First-principles data

Calculations on LuWN$_{2}$(103) [Pnma, #62] with r²SCAN+rVV10 yield a vacuum work function of 4.0 eV.

Calculations on La$_{10}$Sn$_{4}$O$_{3}$ [I4/mmm, #139] with the Boltzmann equation for a metal (r²SCAN, scaled by Ziman's formula, with PBEsol's spin-orbit correction) yield an electrical resistivity due to phonon scattering at 77 K in the Ziman approximation, using r2SCAN with any correction for spin-orbit interaction of 17.66 μΩ-cm.

Calculations on Li$_{4}$Mn$_{3}$Ti$_{5}$O$_{16}$ [P1, #1] with r²SCAN+U (remark: the magnetic order is undecided) yield a magnetic moment of 0.2 μB/atom.

With HSE06 hybrid DFT, we obtain for MgCrO$_{4}$ [C2/m, #12] a calculated smallest direct gap of 3.94 eV, a density of 3.13 g/cm^3 and an E$_{compound}$ − E$_{competing}$ phases of 18 meV atom⁻¹.

With r²SCAN+U, we obtain for Gd3CuO6 [P-1] an elastic shear modulus of 58 GPa and a Young's modulus of 153 GPa.

With r2SCAN meta-GGA, we obtain for Mg$_{3}$V$_{2}$O$_{8}$ [R$\bar{3}$m, #166] an elastic shear modulus of 71 GPa and a Young's modulus of 179 GPa.

With a fit to the RPA's screening (on r²SCAN's bands), we obtain for BaZnOSe [Cmcm, #63] a screening wave vector of 1.29 Å⁻¹.

Calculations on MgFeCr$_{4}$O$_{8}$ [F$\bar{4}$3m, #216] with HSE06, on the structure from r²SCAN+U yield a high-frequency dielectric constant of 4.41.

With strained cells' levels (r²SCAN, without spin-orbit coupling), we obtain for Ta2Ni3S8 [Pbam] a valence-band deformation potential of 1.6 eV.

Calculations on KLuO$_{2}$ [R$\bar{3}$m, #166] with r²SCANh yield a V/N of 15 Å³/atom.

Calculations on Ba$_{2}$EuNbO$_{6}$ [C2/m, #12] with r2SCAN meta-GGA yield a maximum local magnetic moment of 5.92 Bohr magnetons, a net magnetization of 0.45 T and an E(lowest non-FM order) − E(FM) of 2 meV per magnetic atom.

Calculations on Ba$_{4}$Ta$_{2}$O$_{9}$ [P321, #150] (temperature: 300) with Boltzmann equation in r²SCAN yield a κ$_{l}$,avg at T = 300 K (r²SCAN) of 1.5 W/m·K, a smallest eigenvalue of the κ$_{L}$ tensor at 300 K (r2SCAN-BTE) of 1.45 W/m·K, a κ$_{ph}$ anisotropy ratio (max/min, 300 K, r2SCAN-BTE) of 1.07, an average relative linewidth ⟨Γ/ω⟩ at 300 K from the r2SCAN phonon Boltzmann equation of 3.76 % and a wave-like tunneling fraction of the lattice thermal conductivity at 300 K from the Boltzmann transport equation with r2SCAN of 28.58 %.

Calculations on InSiO$_{3}$ [P$\bar{3}$1m, #162] with r2SCAN meta-GGA yield a r2SCAN Boltzmann-transport lattice thermal conductivity κ$_{l}$ along the best-conducting direction at 300 K of 28.91 W/m·K.

Calculations on Sr$_{3}$Ta$_{4}$O$_{12}$ [Im$\bar{3}$m, #229] with r²SCAN, from the optical spectrum yield a plasma frequency of the conduction electrons of 3.80 eV.

Calculations on AcVO$_{4}$ [P2$_{1}$/c, #14] with r²SCAN+rVV10 with the gap of HSE06, with independent particles yield a film k at 193 nm of 0.79 and an optical constant n of the film at a wavelength of 193 nm of 2.19.

With HSE06 hybrid DFT, we obtain for Dion–Jacobson RbCa$_{2}$Nb$_{3}$O$_{10}$ a magnetic moment of 0.0 μB/atom.